crystal & symmetry & system & method & remark & result \\
\hline
Ti$_{3}$RuPd$_{4}$ & P4/mmm, #123 & neutral $\mathrm{V_{Ti}}$ center (14-fold site), supercell of 32 atoms & SOGGA & - & DOS within ~0.4 eV of E$_{F}$ 0.612 states/eV per atom \\
VRuCoGa & F$\bar{4}$3m, #216 & (110) face, film thickness 8.2 Å & r²SCAN & doubtful & net spin moment 0.07 Bohr magnetons per atom \\
Pd4InGa5 & Cm & - & r²SCAN & - & formation energy per atom -0.53 eV/atom \\
PdCu$_{5}$Zn$_{6}$ & Cmmm, #65 & (010) face, film thickness 5.7 Å & HISS & - & calculated E$_{g}$ 0.00 eV \\
TaRh6Pt5 & Cmmm & (010) surface, 11.6 Å film & HSE06 & - & DOS within ~0.2 eV of E$_{F}$ 0.789 states/eV per atom \\
La2Zn4Ge2CN & C2/m & - & r²SCAN & - & density 6.852 g/cm3; mean nearest-neighbour (NN) spacing 2.233 Å; unit cell dimension a 12.25 Å; length of lattice vector b 3.895 Å; c 7.217 Å; interaxial angle β in the conventional cell 90.23 ° \\
8H-SiC & P6$_{3}$mc, #186 & $\mathrm{Ir_{Si}}$ center (site 3 of 4), 12.5% Ir-doped & r²SCAN & - & unit cell dimension a 3.073 Å; c 20.67 Å; mean distance between the dopant and its 4 nearest neighbours 2.042 Å; volumetric strain based on volume per atom 2.329 % \\
In$_{5}$GaP$_{4}$As$_{2}$ & P3m1, #156 & neutral $\mathrm{As_{P}}$ center (site 1 of 4), supercell of 36 atoms & HSE06 & - & calculated widest DOS gap near the Fermi level E$_{F}$ 0.937 eV; calculated E$_{LUMO}$ − E$_{HOMO}$ 0.937 eV \\
PtAl3 & Pnma & (100) surface, 10.2 Å film & HSE06 & doubtful: it includes the strain energy of another functional's geometry & γ$_{surf}$ 1.65 J/m2 \\
NbRhNi & Amm2, #38 & (010) face, film thickness 7.2 Å & MACE-MPA-0 (machine-learned potential) & - & γ$_{surf}$ 2.21 J/m2 \\
Ir6NiGa5 & - & (001) film, about 13 Å thick ({110} on the underlying cubic axes), with Cd for the outermost Ga & PBEsol & - & net spin moment 0.07 Bohr magnetons per atom \\
MnCu$_{2}$In & Fm$\bar{3}$m, #225 & (110) face, film thickness 4.3 Å & PBEsol+DMFT & - & largest screened d-shell local moment in the paramagnetic phase 3.863 μB; highest instantaneous on-site magnetic moment of the d electrons 3.936 μB \\